Computed values

monoclinic Sb$_3$GaSe$_2$S$_2$Te$_2$ in Cm was studied in PET-OMAD-S+D3(BJ) (machine-learned potential) (remark: doubtful: the cells may differ in a second way, such as a distortion that only some of them made, so their differences needn't come from the stated change), where its energy of mixing from Sb3GaSe4Te2 and Sb3GaS4Te2 in the Cm structure equals 10.48 meV/atom.